Computed values

Calculations on the vapor-phase protolysis WO2Cl2 + (CH3)3CNH2 -> WO2((CH3)3CNH)Cl + HCl with ωB97X-D3(BJ) yield a W–Cl interatomic distance for the bond that reacts in the first reactant of 2.25 Å, a Mayer bond order of the first reactant's reacting tungsten–chlorine bond of 1.09, a Hirshfeld atomic charge on tungsten in reactant 1 of 0.78 e, a H–N interatomic distance for the bond undergoing reaction in the second reactant of 1.02 Å and a Mayer's bond order for the reacting hydrogen-nitrogen bond in the second-listed reactant of 0.99.
Calculations on the pre-reaction complex of the gas-phase ligand exchange WO2Cl2 + Ga(CH3)3 → WO2(CH3)Cl + Ga(CH3)2Cl (spin multiplicity 1) with ωB97X-D3(BJ) yield a scissile W–Cl bond distance of 2.28 Å, a bond order (Mayer) of the W–Cl bond broken on going from reactants to products of 1.09, a scissile Ga–C bond distance of 2.12 Å, a bond order (Mayer) of the Ga–C bond broken on going from reactants to products of 0.60, a tungsten–carbon distance for the bond that the reaction forms of 2.53 Å and a Mayer bond order of the W–C bond formed in the reaction of 0.45.